- rhombohedral LaAlO3, copper on the aluminum site (Cu_{Al}), in its lowest form at each charge: HSE06 (remark: not checked against measurements) (−/2−) double acceptor level above the valence band 4.29 eV
- gas-phase reaction Pt(EtCp)2 → Pt(EtCp) + EtCp: CCSD(T)//PBE0-D3(BJ) (remark: not checked against measurements) bond dissociation energy at 298 K (as an enthalpy) 342.1 kJ/mol
- BH3 on (1×1)-H/Ru(0001), H at fcc sites, coverage 0.99 per nm², intact: rev-vdW-DF2 (remark: not checked against measurements; a bond of the surface opens) adsorption energy using one-half the total energy of free B2H6 as the zero -0.47 eV
- layered hexagonal (held flat) GaN with Si on 6.25% of the cation sites and compensating vacancies on 2.08% of the cation sites, stress-free, one quasi-random Ga44Si3N48 cell: LDA (remark: the same calculation in HSE06 missed its lab check) theoretical band-gap energy (counting any defect levels) 1.53 eV
- HfSiO4 (#141), silicon–oxygen divacancy (V_{Si}–V_{O}), in its lowest form at each charge: r2SCAN (remark: not checked against measurements) lowest principal value of the defect elastic dipole, q = -2, Fermi energy at the valence-band maximum (expansion positive) 4.0 eV, intermediate principal value of the elastic dipole tensor (positive = expansive) for charge state -2, Fermi level at the VBM 5.9 eV, elastic dipole tensor, max. principal value (q = -2, E_F at VBM, > 0 for expansion) 15.3 eV
- Si0.5Ge0.5(100)-(2×1), with one Cl on each dimer atom, etch step (*Si)2(*SiCl)GeCl + HCl(g) → (*Si)2GeCl2 + *SiHCl (HCl breaking the Ge-Si dimer bond), at a site where one Ge atom starts bonded to Cl at 2.16, Si at 2.40, Si at 2.41, Si at 2.46 Å, 1.22 nm² cell: ωB97M-V//r2SCAN+rVV10 (remark: r2SCAN+rVV10 missed its lab check on barriers; one random arrangement of the alloy) ΔE‡ relative to the adsorbed state 1.94 eV, transition state energy with respect to the separated reactants 1.78 eV, transition-state energy relative to the final state, E_TS − E_FS 1.69 eV, overall barrier (largest rise from any state to a later one) 1.94 eV
- elementary step CH3CHC* → CH2CHC* + H* over the silicon-terminated (021) facet of C49-phase TiSi2 (axis convention a < c < b): r2SCAN+rVV10//rev-vdW-DF2 (remark: the same calculation in rev-vdW-DF2 missed its lab check) intrinsic activation energy of the surface step, from the adsorbed reactant 0.93 eV
- clean W(110), chlorotrimethylsilane adsorbed, 1.13 nm² cell: r2SCAN+rVV10 shortest Cl–W distance between the molecule and the surface (Cl in the molecule, W in the surface) 2.64 Å, max. Δd/d_0 of the molecule's Si-Cl bonds on adsorption 3 %, net Bader charge on the adsorbed molecule -0.03 e
- isolated neutral Rh–Hf diatomic system, lowest electronic state found, classical scattering by the repulsive part of the potential, Rh striking Hf at rest, by laboratory energy: scalar-relativistic r2SCAN (remark: not checked against measurements) nuclear stopping power per unit atomic number density at 158 eV 340 eV Å², nuclear stopping power per unit atomic number density at 473 eV 697 eV Å², nuclear stopping power per unit atomic number density at 1577 eV 1400 eV Å², nuclear stopping power per unit atomic number density at 4730 eV 2380 eV Å²
- zinc blende AlSb, germanium on the aluminum site (Ge_{Al}), charge +1, no free-carrier scattering, 1e20 defects/cm³: PBEsol (partly with r2SCAN force constants) + T-matrix and Boltzmann transport (remark: the same calculation in r2SCAN missed its lab check on dopants that give free carriers; the defect's scattering is probably a little low) κ_L (300 K, boundary MFP 20 nm) 4.42 W/(m·K), κ_L (300 K, boundary MFP 100 nm) 9.98 W/(m·K), κ_L (300 K, boundary MFP 1000 nm) 20.0 W/(m·K)
- gas-phase reaction WF6 + cyclo[CH2SiH2CH2SiH2] → W(CH2SiH2CH2SiH2F)F5, second reactant: a molecular model of a carbosilane ring of two Si; surface modeled: a low-k organosilicate: ωB97X-D3(BJ) ΔS_r(T = 298 K, P = 1 bar) -133.0 J/(mol K), ΣZPE(products) − ΣZPE(reactants) 6.8 kJ/mol
- zinc blende GaAs, phosphorus on the gallium site (P_{Ga}), neutral, 1e20 defects/cm³: PBEsol (partly with r2SCAN force constants) + T-matrix and Boltzmann transport (remark: the same calculation in r2SCAN missed its lab check; from a small supercell, whose images affect the defect strongly; the force constants are rough) mean phonon-defect scattering rate at 0.5 THz (force-constant perturbation only) 0.70 ns⁻¹, mean phonon-defect scattering rate at 1 THz (force-constant perturbation only) 25 ns⁻¹, mean phonon-defect scattering rate at 1.5 THz (force-constant perturbation only) 220 ns⁻¹, mean phonon-defect scattering rate at 2 THz (force-constant perturbation only) 68 ns⁻¹, mean phonon-defect scattering rate at 3 THz (force-constant perturbation only) 38 ns⁻¹, mean phonon-defect scattering rate at 4 THz (force-constant perturbation only) 38 ns⁻¹